1. CaSnI4 (space group C2/m, no. 12): r2SCAN+rVV10 avg. NN distance at the I site (3 neighbors) 3.156 angstrom